Simulation summary

formula	symmetry	method	bulk modulus [GPa]	experiment
Ag2 Au9 Sn1	P4/mmm, #123	DFT (r2SCAN)	129	-
Al1 Ge1 H1 Sr1	P3m1, #156	DFT (r2SCAN)	54	-
FeNiP	P-62m	DFT (r2SCAN)	170	-
Ir1 Ta14 W1	Cmmm, #65	DFT (r2SCAN)	219	-
AuCrTe4	P2/m	r²SCAN+rVV10	38	-
Sb3 Si1 Zr5	P6₃/mcm, #193	DFT (r2SCAN)	122	-
Ba6 P1 Sb3	P2₁/c, #14	r²SCAN+rVV10	26	-
CaLaRh2In4	Amm2	DFT (r2SCAN)	78	-
Mg4Sn3	Immm	DFT (r2SCAN)	49	-
Pt1 Se2 Te1 Y4	P2/m, #10	r²SCAN+rVV10	70	-
Sr5Mo2N7	P-1	DFT (r2SCAN)	72	-
P1 Rh2 Sr8	C2/m, #12	DFT (r2SCAN)	24	-
Cr1 Mn2 O9 Pb2	P1̄, #2	r²SCAN+U	68	-
Ga6 La4 O15	Ima2, #46	DFT (r2SCAN)	130	-
Sc3Pd2	P4/mbm	DFT (r2SCAN)	100	-
Sn2Ge2O7	P-1	DFT (r2SCAN)	84	-
Ba3 S1 Se2	Immm, #71	r²SCAN+rVV10	42	-
Ca2 Ir3 O8	C2/m, #12	DFT (r2SCAN)	137	-
Pd3 Rb2 S4	Fmmm, #69	DFT (r2SCAN)	26	-
YScPdGa	Amm2	DFT (r2SCAN)	82	-
C14H10N2O	P-1	r²SCAN+rVV10	14	-
Sr2Ag4In5	Immm	DFT (r2SCAN)	51	-
Bi4 Pd1 Rh1	P4/mmm, #123	r²SCAN+rVV10	92	-
C1 Ir1 La1	P4₂/mmc, #131	DFT (r2SCAN)	143	-
Al5 Pt1 Rh4	P4/mmm, #123	DFT (r2SCAN)	214	-
Ca3 Si5	P6̄2m, #189	DFT (r2SCAN)	54	-
beta-Y₂Si₂O₇	-	DFT (r2SCAN)	148	Y2Si2O7 (γ, P21/c): bulk modulus = 112 GPa (ceramic)
Cu1 P1 Se5 Ti1	P1̄, #2	r²SCAN+rVV10	24	-
Pd3 Rh1 Zr8	P4/mmm, #123	DFT (r2SCAN)	132	-
Sr2LaAl9	R-3m	DFT (r2SCAN)	62	-
Ba2 O1 S1	Pmn2₁, #31	r²SCAN+rVV10	53	-
As2 Co1 Zr1	P4/nmm, #129	DFT (r2SCAN)	138	-